First-principles data

rev-vdW-DF2 run on β-Si3N4(0001) with 6.0 NH2 and 6.0 NH per nm², band of the N-H stretch of weakly hydrogen-bonded NH bonded to two Si (2 modes per cell) at the reacting site after the step N-H* + N-Hf(NH2)3* → (N)2Hf(NH2)2* + NH3 (earlier: HfCl4 binds at N-H and loses Cl as HCl, then NH3 replaces the grafted group's Cl with NH2, releasing HCl (three times)), 1.5 nm² cell (remark: such values missed their lab check in r2SCAN+rVV10; the product may have lower forms) finished: ω_harm (intensity-weighted mean) = 3316 cm-1
GGA-PBEsol run on uncovered (111) face of rhodium, band of the in-plane vibration of H bonded to three Rh (the lower in wavenumber of 2 such; one mode per cell) at the reacting site before the step F* + H* → HF (earlier: HF dissociates at a bond to H), computational cell 1.0 nm² in area (remark: such values missed their lab check in r2SCAN+rVV10) finished: harmonic frequency = 780 cm-1
r²SCAN+rVV10 run on amorphous SiO2 with 4.1 OH per nm², loss peak (mostly the O-H stretch of hydrogen-bonded OH bonded to Hf) in the infrared difference spectrum (after less before, reacting groups only, field normal to the surface, 20 cm-1 line width) of the step O-H* + O-Hf(OH)3* → (O)2Hf(OH)2* + H2O (earlier: HfCl4 binds at O-H and loses Cl as HCl, then H2O replaces the grafted group's Cl with OH, releasing HCl (three times)), 1.5 nm² cell (remark: such values missed their lab check in r2SCAN+rVV10; one small patch, and a learned potential made the glass; the product may have lower forms) finished: harmonic frequency = 3777 cm-1
rev-vdW-DF2 run on hydroxylated (-111) face of monoclinic-phase HfO2 with singly coordinated OH at 2.3 nm⁻² and bridging OH at 2.3 nm⁻², band of the skeletal bend at Si bonded to two C, N and O (2 modes per cell) at the reacting site after the step O-H* + SiMe2(NMe2)2 → O-SiMe2(NMe2)* + HNMe2, computational cell 1.3 nm² in area (remark: such values missed their lab check in r2SCAN+rVV10; the product may have lower forms; less sure, as it couples to atoms that were held) finished: ω_harm (intensity-weighted mean) = 355 cm-1
rev-vdW-DF2 run on uncovered hexagonal La2O3(0001), band of the antisymmetric deformation of CH3 bonded to Si (6 modes per cell) at the reacting site after the step SiMe3(NMe2) → SiMe3* + NMe2*, computational cell 1.2 nm² in area (remark: such values missed their lab check in r2SCAN+rVV10; the product may have lower forms) finished: ω_harm (intensity-weighted mean) = 1410 cm-1
GGA-PBEsol run on hydroxylated monoclinic ZrO2(-111) slab carrying 4.5 bridging OH groups per square nanometer, band of the Zr-O stretch of O bonded to Hf and Zr (mixed with the antisymmetric Zr-O stretch of O bonded to Hf and three Zr; one mode per cell) at the reacting site before the step O-HfCl3* + H2O → O-HfCl2(OH)* + HCl (earlier: HfCl4 binds at O-H and loses Cl as HCl), computational cell 1.3 nm² in area (remark: such values missed their lab check in r2SCAN+rVV10; less sure, as it couples to atoms that were held) finished: harmonic frequency = 577 cm-1
GGA-PBEsol run on AlN(10-10), with one OH on each top Al and one H on each top N, band of the O-H stretch of weakly hydrogen-bonded OH bonded to Al (4 modes per cell) at the reacting site before the step O-H* + HfCl4 → O-HfCl3* + HCl, 0.9 nm² cell finished: ω_harm (intensity-weighted mean) = 3615 cm-1
PBEsol at r²SCAN's lattice run on β-Ga2O3 (C2/m), C on O's site next to Si on Ga's site, charge 0, at a 3-fold site of O and a 4-fold site of Ga, C1 symmetry, local vibrational mode: the 3rd highest of 4 (remark: its lab check passed, but had no case like this; may lie within the host's longitudinal optical band) finished: harmonic vibrational frequency = 818 cm-1
r²SCAN+rVV10 run on OH-terminated amorphous InGaZnO4 (6.9 OH nm⁻²), band of the O-H stretch of weakly hydrogen-bonded OH bonded to Ga and In (one mode per cell) at the reacting site before the step O-H* + O-SiH3* → (O)2SiH2* + H2 (earlier: SiH3(NiPr2) binds at O-H and loses NiPr2 as HNiPr2), computational cell 1.2 nm² in area (remark: such values missed their lab check in r2SCAN+rVV10; one small patch, and a learned potential made the glass) finished: harmonic frequency = 3672 cm-1, vibrational wavenumber in the harmonic approximation with hydrogen exchanged for deuterium = 2674 cm-1
r²SCAN+rVV10 run on hydroxylated α-Al2O3(0001) surface with 15.3 bridging OH groups per nm², band of the Al-O stretch of OH bonded to two Al (2 modes per cell) at the reacting site after the step O-SiMe3* + ZnEt2 → O-ZnEt* + SiMe3Et (earlier: SiMe3(NMe2) binds at O-H and loses NMe2 as HNMe2), computational cell 1.4 nm² in area (remark: such values missed their lab check in r2SCAN+rVV10; the product may have lower forms; less sure, as it couples to atoms that were held) finished: ω_harm (intensity-weighted mean) = 665 cm-1
GGA-PBEsol run on otherwise H-covered Si(001)-2×1, band of the symmetric Ge-H stretch of GeH3 bonded to Si (one mode per cell) at the reacting site after the step Ge2H6(g) → GeH3* + GeH3* (at the two atoms of one dimer (bare Si and bare Sn)), 2.4 nm² cell (remark: the product may have lower forms) finished: harmonic frequency = 2058 cm-1
r²SCAN run on zinc-blende AlAs (F-43m), C on As's site next to Si on Al's site, charge 0, C3v symmetry, local vibrational mode: the 3rd highest of 5 found about its light atoms, mostly of atoms other than the defect's Si and C, 2-fold degenerate, in a phonon gap (remark: its lab check passed, but had no case like this; further local modes may be missing) finished: harmonic vibrational frequency = 292 cm-1, harmonic wavenumber for a supercell of 64 lattice sites with single-k-point sampling = 288 cm-1, ω_harm (defect ²⁸Si → ³⁰Si) = 291 cm-1